the RPA on a second structure type (on r2SCAN's orbitals) predicts that NaCl-type BaPo has a random phase approximation (RPA) relative energy of the sphalerite-type structure of 384 meV/atom. the RPA on a second structure type (on r2SCAN's orbitals) predicts that SrPo (space group No. 225) has a random phase approximation (RPA) relative energy of the sphalerite-type structure of 356 meV/atom.